{"formula": "orthorhombic BiMgZnInO6", "sg": "Pna21", "xc": "DFT-HSE06", "least vertical distance from the electrons' band to the next, near its edge, in HSE06, up to 5 eV [eV]": 1.63}
{"formula": "CdGeN2", "sg": "Pna21", "case": "carriers: electrons", "xc": "DFT-HSE06", "least vertical distance from the electrons' band to the next, near its edge, in HSE06, up to 5 eV [eV]": 3.01}